Simulation summary

[HSE06 ΔSCF on r2SCAN+rVV10 geometries] 2×1-reconstructed Si(100) slab with both atoms of every dimer singly Cl-terminated, surface Si atom (bonded to 4 Si and Cl; 2.9 Å below the adsorbate-free surface's top heavy atom) beside intact adsorbed 1,3-dimethylimidazol-2-ylidene, adsorption density 0.85 nm⁻² (remark: a bond of the surface opens): binding energy Eb of the silicon 2p3/2 level with respect to the vacuum level of the surface without adsorbates (calibrated to one measured line) = 105.49 eV, Si 2p3/2 BE shift from the substrate signal = 0.42 eV